- amorphous SiO2 with 4.1 OH per nm², dimethylbis(methylcyclopentadienyl)hafnium adsorbed on a full inhibitor layer of bis(dimethylamino)dimethylsilane (bound by SiMe2(NMe2)2 + H* → SiC4H12N* + C2H7N; 2.1 per nm²), less one molecule per cell,, 1.45 nm² cell: r²SCAN+rVV10 (remark: one patch of a glass that a learned potential made; the reference layer relaxed to a lower form; the slab has a lower form) shortest distance from the molecule's H to the surface's O 2.40 Å, height of the precursor's Hf above the undisturbed layer's top heavy atom 0.4 Å, net Bader charge of the adsorbed molecule 0.00 e